Computed values

compound, space group, system, functional, result
Li2InGaTe4, I-4, -, SCAN+rVV10, E_form -0.68 eV atom⁻¹
MnPt₂, Immm, lattice fixed to that of VPt₂, HSE, softest optical mode frequency at q = 0 (negative if unstable) 98.64 cm⁻¹
TaRu₅Al₄, P4/mmm, -, HSE, calculated E_g 0.00 eV
hexagonal lithium peroxide, -, "+1.6% (0001) biaxial strain, out-of-plane dimension fixed", r²SCAN, mean NN distance 1.799 Å; shortest O nearest-neighbour distance 1.539 Å; longest O–X distance (X = first-shell neighbor) 1.539 Å